Calculated properties

PBEsol on r2SCAN geometries gives vacancy-assisted rhenium migration in Hf (P6_3/mmc) (on the Hf sublattice, in a pair with one Hf vacancy) (remark: not checked against measurements) a migration energy in the (001) plane of 0.96 eV, an upper limit on the migration energy for diffusion in all three dimensions of 1.10 eV, a highest transition-state energy among the impurity hops, referenced to the ground-state impurity–vacancy complex of 0.96 eV and a solute–vacancy binding enthalpy at 0 K (positive when the pair is bound) of 0.20 eV.
B2GP-PLYP-D3(BJ)//ωB97X-D3(BJ) gives the gas-phase dissociative ionization e⁻ + Ti(NMe2)(OH)3 → Ti(OH)3 + NMe2⁺ (rearranged) + 2 e⁻ (remark: not checked against measurements) a 0 K thermochemical limit for the reaction of 8.87 eV.
r2SCAN+rVV10 gives one H2 molecule in WO3 in the amorphous state (lowest-energy interstitial site of one cell, centre 2.9 Å from the nearest pristine host atom, shortest contact with the host H···O 2.67 Å) (remark: not checked against measurements; a learned potential made the glass; its cells are open ones, with large voids; a structure isn't fully relaxed) a solution energy (relative to the free gas, negative if bound) of -0.13 eV and a ZPE correction to E_sol of 0.07 eV.
PBEsol on r2SCAN geometries predicts that Mg on Hf's site (2.9 Å into the monoclinic HfO2(001) from the electrode's outer plane; nearest its centre are Mg at 0.0 Å, O at 1.9 Å and O at 2.0 Å) in a stack of (001)-oriented monoclinic HfO2 between (001)-oriented Ti3AlC electrodes (remark: atoms' shifts narrowly missed their lab check; one small model of the interface; the stack's own moments are left out) has a defect-induced O 1s core-level binding-energy shift without final-state effects, for an individual atom 1.9 Å from the defect centre of -0.54 eV, a defect-induced ΔE_B(O 1s) (initial state, one atom 2.0 Å from the defect center, lower of 2 distinct values there) of -0.57 eV, a defect-induced ΔE_B(O 1s) (initial state, averaged over 2 atoms 2.0 Å from the defect center, higher of 2 distinct values there) of -0.41 eV, a defect-induced O 1s core-level binding-energy shift without final-state effects, for an individual atom 2.7 Å from the defect centre of -0.65 eV, a defect-induced O 1s core-level binding-energy shift without final-state effects, for an individual atom 2.8 Å from the defect centre of -0.45 eV and a defect-induced Hf 4f core-level binding-energy shift without final-state effects, for an individual atom 3.1 Å from the defect centre of -0.13 eV.
DD-r2SCAN gives zirconium incorporated on the aluminum sublattice next to nitrogen incorporated on the oxygen sublattice in alpha-Al2O3 (lowest-energy structure taken separately for each charge) (remark: the supercell may bias an open shell's anisotropy; not checked against measurements) a sensitivity of the defect formation energy to biaxial tensile strain in the (001) plane, charge state +1, electron chemical potential at the VBM of -301 meV/%, a strain sensitivity of the defect formation energy under [100] uniaxial tensile stress, signed minimum over orientations (q = +1, Fermi level at VBM) of -126 meV/% and a max ∂E_form/∂ε for [100] uniaxial stress, tension positive, maximum taken over orientations, charge state q = +1, ε_F = VBM of -94 meV/%.
DD-RSH-CAM gives an interstitial palladium atom in tetragonal BaTiO3 (remark: the perfect host is probably unstable at 0 K; a lower state may be missing; less sure for a partly filled d or f shell; this method missed its lab check) an ε(+2/+1) − E_v of 3.40 eV, an E_c − ε(+2/+1) of 0.91 eV, an ε(+1/0) − E_v of 3.99 eV and a donor ionization energy (+1/0) of 0.32 eV.
HSE06 on r2SCAN geometries predicts that wurtzite CdSe (P6₃mc) in which Cl replaces 6.25% of the Se atoms, a dopant density of 1.1×10²¹ cm⁻³ (periodic doping, neutral charge state, lattice vectors held at pristine r2SCAN+rVV10 values, SOC off) (remark: not checked against measurements) has a M_rms·V_cell for dopant scattering of electrons (q = 0.45 Å⁻¹, states 0.98 eV from E_c) of 61 eV Å³.
HSE06 on r2SCAN geometries predicts that substitutionally Se-doped InAlP2 (P-4m2, 3.12% of P sites, 6.8×10²⁰ cm⁻³) (ordered alloy, periodically repeated neutral dopants, lattice constants fixed at the undoped r2SCAN values, no SOC) (remark: not checked against measurements) has a ratio of doped to pristine band group velocity at the Fermi level, with supercell folding corrected for of 1.04, an unfolded-band spectral weight at k_F of 85 %, a Se character of the band at the Fermi surface of 3.4 % and a site-projected band weight at the Fermi surface (replaced atom, before doping) of 1.2 %.
r2SCAN on HSE06 geometries gives Sc on Hf's site next to Ta on Hf's site in HfO2 (Pca21) (charge -1, spin 1/2, about C1 symmetry, nucleus: Hf with 7 O at 2.01 to 2.25 Å, 3.9 Å from the atom with the most spin) (remark: hardly checked against measurements for such a metal; the electron may be partly the host's own; the isotropic part lacks core polarization) an isotropic hyperfine coupling constant of ¹⁷⁷Hf of 7.56 MHz and a dipolar ¹⁷⁷Hf hyperfine coupling constant T (A∥ = a_iso + 2T) of 0.49 MHz.
ωB97M-V//ωB97X-D3(BJ) predicts that gaseous MnCp(CO)2(NH3)⁻ (in loosely held pieces, anion of: amminedicarbonyl(cyclopentadienyl)manganese) has a ground-state multiplicity of 2.
r2SCAN predicts that an O atom (bonded to 4 Zn; 2.49 Å from the defect) at an O vacancy with one H 2.5 Å away (charge -1; as H on metal; the missing O was bonded to 1 Ga and 2 Zn; the metals nearest to the vacant site are Zn at 1.3 Å, Ga at 1.7 Å, Ga at 2.8 Å, Zn at 2.9 Å and Zn at 3.4 Å) in a-In–Ga–Zn–O with cation ratio In:Ga:Zn = 1:3:6 (remark: not checked against measurements; a learned potential made the glass; metals trap two of the electrons, and in HSE06 such forms are almost never as stable as charge +1; without the cell's charged background, about 0.2 eV higher per unit of positive charge; with the core hole its sign may differ) has an initial-state O 1s binding energy relative to the average for oxygen in the defect-free film of -0.11 eV and an initial-state ΔBE(O 1s) vs. the same atom without the defect of -0.11 eV.
HSE06-D3(BJ)//r2SCAN+rVV10 predicts that the etch step (*Ge)SiH2F → *GeF + SiH2(g) (SiH2 leaving) on H-terminated Ge(111) (one H per surface Ge atom) (A_cell = 1.25 nm²) (remark: r2SCAN+rVV10 missed its lab check on desorption; other bonds change too) has a reaction energy ΔE with the products at infinite separation of 3.88 eV.
TASK predicts that O vacancy decorated with 2 H atoms near the (001) interface of monoclinic HfO2 on amorphous SiO2 (interface 1, 5.9 Å deep in the monoclinic HfO2) (remark: one site in one model; a metastable level in HSE06; an unsure charge correction; its depth differs with its charge; the same calculation in HSE06 missed its lab check) has an E_t − E_V (-3/-4, m-HfO2) of 5.22 eV.
HSE06 on r2SCAN geometries predicts that an O atom (bonded to 2 In and 2 Zn; 3.50 Å from the defect) at an O vacancy holding two H (charge +2; as one H on metal and a hydroxyl; the missing O was bonded to 1 In and 2 Zn; nearest metals Zn at 1.7 Å, In at 2.1 Å, Zn at 2.5 Å, In at 3.4 Å and In at 3.5 Å) in amorphous InZnO_x (In/Zn = 2/1) (remark: such values missed their lab check; a learned potential made the glass) has a C_Q (e²qQ/h) of ¹⁷O of -3.29 MHz.
RPBE//rev-vdW-DF2 predicts that the reaction MoH2Cp2* → MoH2(Cp)* + (Cp)* on Si-terminated Mo5Si3(110) (remark: the saddle has no imaginary mode on a rigid slab; DFT didn't follow the whole path; the reactant is unbound in this method, so this means little) has an E_TS − E_IS, with the adsorbed reactant as initial state of 0.28 eV.
G0W0 from r2SCAN + r2SCAN+rVV10 relaxation energies gives an interstitial phosphorus atom in GeAsSe (Pnna) (remark: a lower state may be missing; the guest may have taken a host atom's site; a charge may not be stable; not converged with the cell's size; not checked against measurements) an ε(+1/0) − E_v of 0.99 eV.
G0W0@ωB97X-D3(BJ)//ωB97X-D3(BJ) predicts that gaseous CoEt(CO)3 (name: tricarbonyl(ethyl)cobalt) (remark: not checked against measurements) has a vertical ionization energy from occupied level 19 (counted from the HOMO, degenerate levels as one) of 24.7 eV and a vertical ionization energy from occupied level 20 (counted from the HOMO, degenerate levels as one) of 34.7 eV.
HSE06 gives P on Si's site next to Sn on Si's site in α-quartz SiO2 (P3221) (net spin 1 μB at charge 0 and 0 μB at charge -1, in a metastable form at charge 0) (remark: such energies were too low in their lab check) an E_em^vert (e⁻ capture, initial q = 0) of 0.96 eV, a vertical photoionization energy for electron emission from charge state -1 of 4.40 eV, a vertical photoluminescence energy for hole capture at charge -1 of 3.42 eV and a vertical valence-band-to-defect transition energy, initial charge 0 of 6.86 eV.
r2SCAN ΔSCF gives an O atom (of a hydroxyl; neighbours Zn at 2.00 Å (which has 4 O), Zn at 2.04 Å (4 O), In at 2.46 Å (6 O); H at 0.995 Å; 1.0 Å from the defect) at interstitial H (charge +1; as a hydroxyl; nearest metals Zn at 2.5 Å, Zn at 2.5 Å, Zn at 2.6 Å, In at 2.7 Å and In at 3.2 Å) in a-In–Ga–Zn–O with cation ratio In:Ga:Zn = 2:1:3 (remark: a learned potential made the glass; includes a lasting rearrangement of the glass; without the cell's charged background, about 0.2 eV higher per unit of positive charge) an O 1s core-level shift (CLS) from the mean O binding energy in the pristine film of 1.64 eV.
HSE06 on r2SCAN+rVV10 geometries predicts that the polar Pca2₁ phase of ZrO2 with 3.12 cat.% Mg and 6.25 cat.% Ta (unstressed, a single quasi-random Zr29Ta2MgO64 supercell, uniform P reversal in which polar and spacer layers trade places) (remark: the band's highest image may be no saddle; another path to the same state is lower) has a calculated energy band gap (at the transition state) of 5.81 eV.
ωB97X-D3(BJ) predicts that gaseous CoCl2(thf) (name: dichloro(tetrahydrofuran)cobalt) has a zero-point energy of 3.322 eV.
HSE06 + one-dimensional multiphonon theory predicts that platinum incorporated on the aluminum sublattice in 2H-AlN (net magnetization 2 μB (q = -1), 1 μB (q = -2)) (remark: from an extrapolated curve; such values missed their lab check badly, and real capture can be far faster) has a direct multiphonon electron capture cross-section at room temperature, charge state -1 of 7.2e-24 cm², a direct multiphonon electron capture cross-section at 450 K, charge state -1 of 3.1e-23 cm², an electron trapping coefficient at room temperature via direct multiphonon emission, trap charge state -1 prior to capture of 1.5e-16 cm³/s and an activation energy of the electron capture cross-section near 300 K, charge state -1 of 0.08 eV.
RPBE gives a single Cl adatom on Pt(100) (remark: the same calculation in r2SCAN+rVV10 missed its lab check on barriers) a lowest-barrier direction's hop activation energy of 0.287 eV.
LC-ωPBE-D3(BJ)/SMD//B3LYP-D4 gives the aqueous cleavage of the Si-N bond of Si(NH2)(OH)2-N(SiH3)2 (a cluster model of silicon nitride) by H2F3⁻ (3 further explicit waters, etchant at 1 mol/L, associative path) (remark: this method missed its lab check) a ΔG_RC relative to isolated reactants (T = 25 °C) of 0.4 kJ/mol, an activation free energy from the separated reactants to the first transition state (Si–F bond formation) at 25 °C of 22.2 kJ/mol, a ΔG(INT1, adduct) at 25 °C relative to separated reactants of -23.5 kJ/mol, a free energy of the second transition state (Si–F bond formation and hydrogen transfer) with respect to the isolated reactants at 25 °C of 8.1 kJ/mol, a Gibbs free energy of the second intermediate (adduct) relative to the separated reactants at 25 °C of -16.1 kJ/mol and a ΔG(separated reactants → TS3) at 25 °C with 2 H transfers in TS3 of 6.7 kJ/mol.
HSE06 (relaxed in HSE06) gives interstitial chlorine in amorphous Ga2O3 (at a site where it rests at charge -1 as a chloride ion, with Cl bonded to Ga at 2.33 Å, Fermi level at the conduction band minimum, against ½Cl2) (remark: a learned potential made the glass; not checked against measurements; one site in one model; includes a lasting rearrangement of the glass) a defect formation energy E^f[X^q] for q = -1 of -1.80 eV.
RPBE ΔSCF on r2SCAN+rVV10 geometries predicts that an In atom (bonded to 3 Cl, and to 3 Ir of the surface) of intact adsorbed InCl3 on (2×2) phase of fcc-site O on Ir(111) at 1/4 ML coverage (0.98 nm⁻² coverage) (remark: not checked against measurements; partly dissociated, with a bond stretched by over 18%) has an In 3d5/2 BE shift from In with 3 bonded Cl neighbors in InCl3 vapor (WF of the adsorbate-free surface added) of -3.47 eV.
HSE06 gives yttrium incorporated on the germanium sublattice next to phosphorus incorporated on the germanium sublattice in α-quartz GeO2 (charge +1, spin 1/2, about C1 symmetry, nucleus: Ge with 4 O at 1.73 to 1.81 Å, 1.81 Å from the atom with the most spin) (remark: a lower, rearranged state exists; the isotropic part lacks core polarization) a ⁷³Ge isotropic HF parameter a of 20.0 MHz and a b(⁷³Ge) (hyperfine tensor with A∥ = a + 2b) of 0.45 MHz.
HSE06 ΔSCF on r2SCAN geometries predicts that a hydroxyl's O at interstitial H (charge +1) in amorphous InGaO_x (In/Ga = 1/2) (remark: a learned potential made the glass; without the cell's charged background, about 0.2 eV higher per unit of positive charge; some sites aren't minima in HSE06; some sites include a lasting rearrangement of the glass) has a site-averaged oxygen 1s core-electron binding energy shift (ΔCEBE) for the 4 sites bonded to 1 indium and 2 gallium atoms, relative to the oxygen mean in the defect-free film of 1.37 eV.
r2SCAN predicts that osmium incorporated on the magnesium sublattice in rocksalt MgO (net magnetization 1 μB (q = +1), 0 μB (q = 0)) (remark: the carrier changes its orbital on the way; from an extrapolated curve; such barriers missed their lab check, and real ones can be far lower) has a classical barrier for hole capture at charge state 0 (configuration-coordinate diagram) of 0.58 eV.
r2SCAN predicts that an interstitial oxygen atom in NbN (P-6m2) (ground-state configuration, O adjacent to 3 Nb and 6 N) has a ħω_min of the three O normal modes (frozen host) of 45 meV, an O vibrational energy ħω (middle of three modes, frozen host lattice) of 106 meV and a vibrational quantum hν of O in a rigid host (stiffest of three modes) of 106 meV.
PBEsol predicts that a (001) superlattice of rock-salt MgO and ZnO (2 and 1 cation planes in turn, stress-free, space group I4/mmm, pseudocubic axes a ≤ b) (remark: not checked against measurements) has an a of 4.235 Å, a b lattice parameter of 4.235 Å, a lattice constant c of 4.224 Å and a volume per f.u. of 18.93 Å^3.
r2SCAN+rVV10 + harmonic transition-state theory on rescaled rev-vdW-DF2 geometries and vibrations gives outward hopping of atomic phosphorus at the Si-terminated C54-type TiSi2(111) surface (cell axes ordered a < b < c, 1.5 P/nm², subsurface (0–2.15 Å) → surface, most stable sites) (remark: not checked against measurements; the clean surface is partly reconstructed; a host atom moved far off its site; metastable, as a structure with a displaced host atom lies over 1 eV lower; the saddle leads to a state with a displaced host atom) a log10 k (k in s⁻¹) at 200 °C of 5.3, a log10 k (k in s⁻¹) at 300 °C of 6.6 and a log10 k (k in s⁻¹) at 400 °C of 7.5.